When a complex of Au at a substitutional site and a C interstitial defect in Si (elemental silicon) is calculated with DFT-HSE06 (remark: Au_Si–C_i(-1) can rearrange into a lower defect; Au_Si–C_i can rearrange into a lower defect), the binding energy of the complex for Au_{Si} (q = -1) + C_{i} (q = 0) → (Au_{Si}–C_{i}) (q = -1) (energy cost of separating the pair) is 1.59 eV.
We ran DFT-HSE06 on a complex of a C-on-N substitution and an Y-on-Al substitution in AlN (aluminium nitride) (remark: shallow levels aren't counted) and found that its q_min (most negative stable charge) is -1 e.